Relaxed structures from a DFT study of Ge on C's site at the Frank partial of interstitial type in C (Fd-3m)

They can include metastable forms and reference structures, such as a clean host or a free molecule. Learned potentials proposed many of the starting structures, and made any amorphous part.

The defect in the dipole's cell (C623Ge, charge -2), relaxed in r2SCAN:
624
Lattice="13.1884 -13.3421 0.0001 13.2961 13.3421 0.0001 0 0 10.0687" pbc="T T T"
C 16.674 -8.162 0.003
C 16.7 -6.64 0.025
C 12.282 -6.465 0.007
C 18.185 -6.269 0.046
C 9.332 -6.061 0.004
C 13.755 -5.97 0.019
C 9.314 -4.498 0.027
C 13.765 -4.433 0.043
C 10.79 -3.915 0.043
C 18.391 2.159 0.022
C 15.325 3.936 0.034
C 12.341 4.426 0.043
C 16.798 4.553 0.019
C 12.348 5.968 0.019
C 16.776 6.106 0
C 7.926 6.244 0.047
C 13.824 6.474 0.004
C 9.406 6.626 0.028
C 9.431 8.156 0.005
C 18.207 -4.714 0.058
C 19.689 -4.347 0.061
C 15.254 -3.974 0.055
C 19.747 -2.784 0.062
C 15.279 -2.415 0.081
C 10.783 -2.345 0.074
C 7.781 -1.938 0.082
C 16.769 -1.949 0.098
C 12.288 -1.82 0.079
C 12.302 -0.251 0.104
C 16.666 -0.347 0.139
C 13.804 0.253 0.099
C 13.829 1.824 0.072
C 9.322 1.921 0.122
C 10.825 2.389 0.091
C 15.347 2.357 0.056
C 6.371 2.739 0.089
C 10.845 3.954 0.061
C 6.425 4.316 0.068
C 7.901 4.684 0.065
Ge 18.535 0.218 0.163
C 9.328 0.306 0.187
C 7.852 -0.164 0.291
C 5.328 -0.899 1.009
C 3.874 -0.719 1.075
C 22.263 -0.693 1.142
C 3.865 0.715 1.097
C 22.286 0.752 1.144
C 20.862 0.966 1.1
C 2.53 1.259 1.149
C 12.997 -12.575 1.169
C 15.848 -10.586 1.208
C 11.588 -10.525 1.202
C 13.008 -10.008 1.212
C 8.646 -8.678 1.228
C 13.015 -8.494 1.237
C 10.096 -8.059 1.238
C 14.475 -8.017 1.248
C 7.138 -6.287 1.244
C 7.117 -4.737 1.246
C 4.117 -3.127 1.192
C 21.948 -3.106 1.233
C 23.445 -2.75 1.215
C 5.548 -2.383 1.183
C 23.584 -1.249 1.168
C 24.915 1.28 1.17
C 20.584 2.445 1.208
C 4.156 3.111 1.225
C 21.997 3.167 1.209
C 19.002 4.795 1.249
C 18.976 6.34 1.244
C 11.63 8.02 1.249
C 16.012 8.091 1.231
C 13.09 8.505 1.234
C 17.47 8.721 1.219
C 13.094 10.019 1.209
C 14.516 10.543 1.193
C 14.486 12.077 1.157
C 13.105 12.587 1.168
C 17.395 -8.733 1.258
C 18.914 -6.864 1.305
C 10.076 -6.529 1.258
C 14.491 -6.496 1.273
C 15.977 -6.066 1.287
C 11.543 -5.963 1.271
C 20.414 -4.952 1.301
C 15.999 -4.518 1.309
C 11.537 -4.417 1.296
C 17.492 -4.101 1.323
C 8.567 -4.028 1.289
C 13.027 -3.9 1.307
C 8.535 -2.413 1.33
C 13.035 -2.344 1.333
C 14.541 -1.852 1.345
C 10.035 -1.83 1.344
C 11.568 1.848 1.349
C 16.092 1.847 1.32
C 13.081 2.347 1.33
C 17.599 2.492 1.305
C 13.084 3.903 1.306
C 8.623 4.088 1.333
C 17.542 4.088 1.288
C 14.577 4.43 1.289
C 10.112 4.508 1.315
C 5.699 4.927 1.306
C 14.566 5.98 1.267
C 10.132 6.059 1.29
C 11.616 6.496 1.273
C 16.034 6.565 1.253
C 7.2 6.841 1.306
C 8.713 8.728 1.261
C 17.528 -2.501 1.359
C 19.042 -2.117 1.431
C 14.539 -0.27 1.378
C 10.062 -0.234 1.407
C 16.037 0.225 1.38
C 11.558 0.274 1.374
C 7.087 2.091 1.419
C 8.586 2.497 1.371
C 7.12 0.435 1.664
C 19.106 -0.521 1.812
C 5.73 -0.065 2.158
C 20.434 0.074 2.243
C 4.635 1.047 2.345
C 13.671 -12.064 2.431
C 3.352 -2.722 2.437
C 3.246 -1.238 2.366
C 21.505 -1.035 2.391
C 1.857 -0.75 2.404
C 24.259 -0.746 2.43
C 1.853 0.757 2.412
C 24.264 0.766 2.431
C 22.889 1.262 2.412
C 12.437 12.074 2.435
C 13.712 -10.527 2.464
C 10.871 -10.027 2.468
C 15.155 -10.049 2.473
C 15.193 -8.551 2.501
C 10.842 -8.523 2.491
C 16.675 -8.16 2.519
C 12.288 -7.986 2.501
C 7.872 -6.727 2.503
C 16.703 -6.634 2.541
C 12.285 -6.461 2.524
C 9.331 -6.064 2.521
C 13.76 -5.964 2.536
C 9.313 -4.5 2.544
C 6.38 -4.308 2.491
C 6.321 -2.753 2.478
C 21.251 -2.515 2.491
C 4.864 2.516 2.477
C 19.799 2.802 2.489
C 22.763 2.75 2.458
C 19.737 4.357 2.498
C 16.799 4.546 2.539
C 21.194 5.08 2.493
C 12.348 5.967 2.536
C 16.776 6.104 2.517
C 13.823 6.475 2.521
C 9.407 6.625 2.544
C 18.241 6.772 2.5
C 13.818 8.001 2.497
C 9.433 8.154 2.522
C 18.215 8.304 2.486
C 15.266 8.55 2.483
C 10.914 8.553 2.504
C 10.95 10.054 2.478
C 15.237 10.05 2.457
C 12.393 10.536 2.465
C 18.186 -6.264 2.561
C 18.213 -4.702 2.574
C 13.771 -4.424 2.56
C 19.694 -4.344 2.582
C 15.266 -3.959 2.573
C 10.79 -3.915 2.56
C 19.748 -2.777 2.605
C 15.287 -2.393 2.6
C 10.782 -2.346 2.591
C 7.78 -1.938 2.599
C 16.792 -1.932 2.624
C 12.288 -1.819 2.596
C 12.299 -0.25 2.625
C 13.801 0.253 2.62
C 13.826 1.824 2.592
C 9.322 1.921 2.639
C 18.35 2.009 2.58
C 10.825 2.389 2.608
C 15.342 2.356 2.578
C 6.371 2.738 2.606
C 15.324 3.933 2.553
C 10.845 3.954 2.578
C 6.425 4.315 2.585
C 12.341 4.426 2.56
C 7.902 4.683 2.581
C 7.926 6.244 2.563
C 16.795 -0.318 2.686
C 9.327 0.306 2.703
C 7.851 -0.164 2.808
C 18.285 0.111 2.841
C 5.328 -0.898 3.526
C 3.874 -0.719 3.593
C 3.865 0.715 3.615
C 22.243 0.736 3.635
C 20.787 0.91 3.564
C 13 -12.575 3.693
C 15.848 -10.586 3.725
C 11.59 -10.526 3.722
C 13.009 -10.008 3.73
C 8.64 -8.688 3.744
C 4.117 -3.127 3.708
C 23.447 -2.753 3.735
C 5.547 -2.383 3.7
C 23.58 -1.252 3.69
C 22.252 -0.705 3.655
C 2.531 1.259 3.667
C 24.919 1.279 3.695
C 20.565 2.412 3.713
C 4.156 3.111 3.741
C 21.991 3.154 3.723
C 16.011 8.092 3.746
C 17.47 8.722 3.735
C 13.095 10.019 3.728
C 14.516 10.543 3.712
C 14.488 12.076 3.678
C 13.108 12.586 3.69
C 17.395 -8.733 3.775
C 13.015 -8.494 3.754
C 10.094 -8.063 3.754
C 14.475 -8.016 3.765
C 18.914 -6.865 3.821
C 10.074 -6.532 3.775
C 14.492 -6.496 3.789
C 7.137 -6.29 3.76
C 15.976 -6.067 3.803
C 11.543 -5.963 3.788
C 20.415 -4.957 3.818
C 7.116 -4.738 3.762
C 15.998 -4.519 3.825
C 11.537 -4.417 3.812
C 17.488 -4.107 3.84
C 8.566 -4.029 3.806
C 13.028 -3.899 3.823
C 21.952 -3.114 3.751
C 8.534 -2.414 3.846
C 13.035 -2.343 3.848
C 16.09 1.844 3.848
C 13.08 2.347 3.848
C 17.589 2.453 3.832
C 13.083 3.904 3.823
C 8.623 4.086 3.849
C 17.544 4.076 3.798
C 14.575 4.431 3.807
C 10.112 4.508 3.832
C 18.998 4.784 3.763
C 5.699 4.927 3.821
C 14.565 5.98 3.783
C 10.133 6.058 3.807
C 18.975 6.336 3.759
C 11.616 6.496 3.791
C 16.033 6.568 3.768
C 7.201 6.837 3.821
C 11.631 8.019 3.767
C 13.09 8.504 3.752
C 8.715 8.723 3.779
C 17.525 -2.515 3.875
C 19.026 -2.126 3.927
C 10.034 -1.831 3.86
C 14.544 -1.85 3.859
C 14.552 -0.272 3.882
C 10.06 -0.234 3.924
C 16.058 0.233 3.908
C 11.555 0.274 3.891
C 11.567 1.848 3.867
C 7.087 2.091 3.936
C 8.586 2.496 3.888
C 18.976 -0.424 4.202
C 7.12 0.435 4.181
C 5.731 -0.065 4.675
C 20.366 0.083 4.707
C 3.247 -1.238 4.884
C 21.459 -1.041 4.891
C 1.857 -0.75 4.923
C 24.247 -0.747 4.949
C 1.853 0.757 4.931
C 24.241 0.764 4.942
C 4.635 1.047 4.862
C 22.85 1.254 4.918
C 13.672 -12.065 4.95
C 13.711 -10.528 4.982
C 10.865 -10.031 4.984
C 15.154 -10.05 4.99
C 15.191 -8.553 5.018
C 10.838 -8.526 5.007
C 16.674 -8.162 5.035
C 12.286 -7.988 5.018
C 7.871 -6.728 5.018
C 12.283 -6.464 5.04
C 9.33 -6.065 5.037
C 6.38 -4.307 5.008
C 6.321 -2.753 4.995
C 3.352 -2.722 4.955
C 21.239 -2.523 5.002
C 4.864 2.516 4.994
C 22.751 2.745 4.972
C 19.791 2.791 5.002
C 19.735 4.353 5.009
C 16.797 4.553 5.047
C 21.191 5.078 5.006
C 16.775 6.107 5.026
C 13.823 6.475 5.038
C 18.241 6.773 5.014
C 13.818 8.001 5.015
C 9.433 8.151 5.039
C 18.215 8.304 5.001
C 15.266 8.549 5.001
C 10.914 8.551 5.022
C 15.237 10.05 4.975
C 10.949 10.053 4.996
C 12.391 10.536 4.983
C 12.43 12.074 4.955
C 16.701 -6.639 5.057
C 18.185 -6.27 5.075
C 13.758 -5.967 5.052
C 18.208 -4.714 5.087
C 9.312 -4.501 5.06
C 13.768 -4.428 5.075
C 19.689 -4.353 5.087
C 15.261 -3.965 5.088
C 10.79 -3.916 5.076
C 19.733 -2.783 5.107
C 15.281 -2.4 5.114
C 10.781 -2.346 5.107
C 7.78 -1.938 5.116
C 16.782 -1.944 5.14
C 12.286 -1.82 5.111
C 12.3 -0.251 5.136
C 13.805 0.252 5.132
C 13.828 1.824 5.11
C 18.335 2.005 5.106
C 10.824 2.389 5.125
C 15.343 2.358 5.102
C 6.371 2.738 5.123
C 15.323 3.936 5.069
C 10.845 3.954 5.096
C 6.426 4.314 5.101
C 12.341 4.426 5.078
C 7.902 4.681 5.097
C 12.348 5.968 5.054
C 7.927 6.238 5.079
C 9.407 6.622 5.061
C 16.772 -0.315 5.209
C 9.326 0.306 5.221
C 9.321 1.921 5.156
C 7.851 -0.164 5.326
C 18.244 0.129 5.337
C 5.329 -0.899 6.043
C 3.875 -0.72 6.111
C 3.866 0.714 6.132
C 22.204 0.733 6.147
C 20.746 0.92 6.089
C 12.991 -12.576 6.207
C 15.848 -10.587 6.242
C 11.583 -10.528 6.237
C 13.005 -10.01 6.246
C 4.118 -3.127 6.225
C 23.439 -2.753 6.249
C 5.548 -2.383 6.217
C 23.554 -1.25 6.203
C 22.211 -0.706 6.168
C 2.531 1.258 6.184
C 24.905 1.278 6.207
C 20.555 2.423 6.234
C 21.983 3.156 6.237
C 13.094 10.019 6.245
C 14.515 10.543 6.229
C 14.485 12.076 6.195
C 13.102 12.586 6.207
C 8.638 -8.684 6.259
C 17.394 -8.735 6.291
C 13.012 -8.497 6.27
C 10.091 -8.063 6.27
C 14.472 -8.02 6.282
C 18.913 -6.871 6.336
C 10.073 -6.532 6.291
C 14.487 -6.502 6.305
C 7.138 -6.287 6.275
C 15.971 -6.075 6.318
C 11.54 -5.965 6.304
C 20.413 -4.971 6.327
C 7.117 -4.737 6.278
C 15.99 -4.533 6.34
C 11.535 -4.419 6.328
C 8.566 -4.028 6.322
C 13.023 -3.904 6.339
C 21.947 -3.116 6.266
C 4.156 3.11 6.258
C 13.083 3.904 6.34
C 17.537 4.093 6.297
C 14.575 4.432 6.324
C 10.112 4.508 6.35
C 19.001 4.795 6.274
C 5.698 4.924 6.338
C 14.565 5.981 6.3
C 10.132 6.058 6.325
C 18.976 6.34 6.271
C 11.616 6.496 6.309
C 16.033 6.567 6.284
C 7.201 6.83 6.333
C 11.63 8.019 6.285
C 16.012 8.091 6.263
C 13.09 8.504 6.27
C 8.712 8.72 6.294
C 17.471 8.721 6.252
C 17.479 -4.126 6.351
C 17.51 -2.548 6.378
C 8.535 -2.414 6.363
C 13.031 -2.347 6.363
C 19.027 -2.168 6.394
C 14.533 -1.86 6.374
C 10.034 -1.831 6.377
C 14.539 -0.275 6.394
C 10.061 -0.234 6.439
C 16.031 0.223 6.426
C 11.556 0.274 6.406
C 11.567 1.848 6.383
C 16.095 1.849 6.374
C 13.079 2.347 6.365
C 8.586 2.497 6.405
C 17.603 2.498 6.351
C 8.623 4.087 6.367
C 7.087 2.091 6.454
C 18.948 -0.515 6.614
C 7.121 0.435 6.698
C 5.731 -0.065 7.192
C 20.295 0.063 7.225
C 3.247 -1.238 7.401
C 21.42 -1.04 7.413
C 1.857 -0.751 7.438
C 1.852 0.756 7.445
C 4.635 1.047 7.379
C 22.836 1.256 7.428
C 13.669 -12.065 7.464
C 13.709 -10.529 7.498
C 15.152 -10.051 7.507
C 10.861 -10.032 7.499
C 15.189 -8.555 7.535
C 10.835 -8.527 7.523
C 12.282 -7.991 7.534
C 7.877 -6.719 7.535
C 6.381 -4.307 7.525
C 6.321 -2.753 7.512
C 3.352 -2.723 7.471
C 21.231 -2.533 7.517
C 24.232 -0.745 7.461
C 24.23 0.764 7.453
C 4.864 2.516 7.511
C 22.744 2.747 7.485
C 19.782 2.842 7.516
C 19.755 4.385 7.524
C 21.195 5.095 7.523
C 16.775 6.108 7.544
C 18.242 6.774 7.531
C 13.818 8 7.532
C 18.216 8.304 7.518
C 15.267 8.548 7.518
C 10.911 8.554 7.539
C 15.237 10.049 7.492
C 10.944 10.056 7.513
C 12.386 10.537 7.499
C 12.42 12.075 7.469
C 16.672 -8.165 7.552
C 16.697 -6.645 7.574
C 12.28 -6.468 7.558
C 18.181 -6.278 7.592
C 9.331 -6.06 7.554
C 13.751 -5.975 7.569
C 18.203 -4.731 7.602
C 9.314 -4.498 7.577
C 13.759 -4.44 7.592
C 19.691 -4.379 7.587
C 15.244 -3.987 7.605
C 10.79 -3.915 7.594
C 19.742 -2.847 7.594
C 15.259 -2.434 7.626
C 10.782 -2.346 7.625
C 16.734 -2.005 7.646
C 7.781 -1.938 7.633
C 12.286 -1.821 7.629
C 13.794 0.251 7.646
C 13.825 1.824 7.626
C 18.392 2.16 7.581
C 10.825 2.389 7.642
C 15.344 2.359 7.616
C 6.371 2.738 7.641
C 15.324 3.938 7.586
C 10.845 3.954 7.613
C 6.425 4.315 7.619
C 12.341 4.426 7.595
C 16.797 4.556 7.562
C 7.902 4.682 7.616
C 12.348 5.968 7.571
C 7.926 6.241 7.597
C 13.824 6.475 7.555
C 9.406 6.625 7.58
C 9.431 8.154 7.557
C 16.712 -0.376 7.696
C 12.297 -0.251 7.652
C 9.328 0.306 7.738
C 9.322 1.921 7.673
C 18.162 -0.251 7.781
C 7.852 -0.164 7.843
C 5.329 -0.899 8.561
C 3.874 -0.72 8.627
C 3.865 0.714 8.649
C 12.992 -12.575 8.719
C 4.118 -3.128 8.743
C 5.548 -2.383 8.735
C 23.543 -1.242 8.718
C 22.195 -0.692 8.684
C 22.197 0.744 8.657
C 20.735 0.949 8.657
C 2.53 1.258 8.7
C 24.907 1.279 8.717
C 14.515 10.543 8.745
C 14.485 12.076 8.709
C 13.102 12.587 8.719
C 15.847 -10.587 8.759
C 11.583 -10.527 8.752
C 13.004 -10.01 8.762
C 8.641 -8.678 8.776
C 17.394 -8.734 8.81
C 13.011 -8.498 8.788
C 10.092 -8.06 8.788
C 14.469 -8.023 8.799
C 10.074 -6.53 8.809
C 14.484 -6.507 8.824
C 7.14 -6.284 8.794
C 15.964 -6.083 8.838
C 11.541 -5.965 8.822
C 20.413 -4.959 8.848
C 7.118 -4.735 8.796
C 11.535 -4.419 8.847
C 8.567 -4.027 8.84
C 21.943 -3.105 8.786
C 23.434 -2.747 8.766
C 18.761 -0.865 8.816
C 20.556 2.449 8.75
C 17.62 2.532 8.827
C 4.156 3.11 8.776
C 21.985 3.164 8.754
C 17.536 4.103 8.824
C 14.577 4.432 8.841
C 19.006 4.806 8.793
C 14.566 5.98 8.818
C 10.132 6.059 8.842
C 18.978 6.344 8.792
C 11.616 6.496 8.825
C 16.034 6.565 8.803
C 11.63 8.02 8.801
C 16.013 8.09 8.782
C 13.089 8.505 8.786
C 8.709 8.728 8.815
C 17.471 8.72 8.77
C 13.093 10.019 8.761
C 18.913 -6.867 8.856
C 15.979 -4.549 8.859
C 17.461 -4.154 8.871
C 13.023 -3.905 8.858
C 17.492 -2.604 8.89
C 8.535 -2.413 8.881
C 13.032 -2.349 8.883
C 19.036 -2.267 8.867
C 14.533 -1.863 8.891
C 10.035 -1.83 8.895
C 14.53 -0.275 8.903
C 16.019 0.211 8.93
C 11.558 0.274 8.924
C 11.568 1.848 8.901
C 16.101 1.848 8.87
C 13.079 2.347 8.882
C 8.586 2.497 8.923
C 13.084 3.904 8.857
C 8.623 4.088 8.884
C 10.112 4.508 8.867
C 5.698 4.926 8.857
C 7.2 6.837 8.856
C 10.062 -0.234 8.958
C 7.087 2.092 8.971
C 7.121 0.435 9.215
C 5.731 -0.065 9.709
C 3.247 -1.238 9.917
C 20.455 0.228 9.921
C 4.635 1.047 9.896
C 22.862 1.262 9.946
C 13.67 -12.064 9.98
C 13.71 -10.528 10.015
C 10.865 -10.028 10.017
C 15.153 -10.05 10.024
C 10.839 -8.524 10.041
C 6.381 -4.307 10.043
C 6.321 -2.753 10.03
C 3.352 -2.723 9.988
C 21.233 -2.5 10.043
C 21.444 -0.998 9.965
C 1.856 -0.75 9.954
C 24.244 -0.744 9.972
C 1.852 0.757 9.962
C 24.246 0.767 9.966
C 4.864 2.516 10.029
C 22.753 2.751 10.002
C 19.806 2.859 10.038
C 19.753 4.386 10.048
C 21.197 5.093 10.043
C 13.818 8 10.049
C 18.216 8.304 10.037
C 15.267 8.548 10.035
C 15.237 10.049 10.008
C 10.946 10.056 10.028
C 12.389 10.537 10.014
C 12.427 12.076 9.98
C 15.191 -8.553 10.053
C 12.285 -7.988 10.052
C 7.876 -6.72 10.054
C 18.242 6.774 10.051
C 10.911 8.554 10.055
